Computed values

Within PBEsol, a Mn atom occupying a Nb lattice site (Mn(Nb)) in fergusonite yttrium orthoniobate (on 1 of 4 sublattice sites) is found to have a ΔE_sub of 5.14 eV.
Ni2CoFe in P-3m1, trigonal was studied in EV93, where its density of states within about 0.2 eV of the Fermi energy equals 1.017 states/eV per atom, its average Fermi velocity equals 2.954 10⁵ m/s, its spin polarisation in the vicinity of the Fermi level equals -70.39 % and its max. atomic spin moment ms equals 2.599 μB.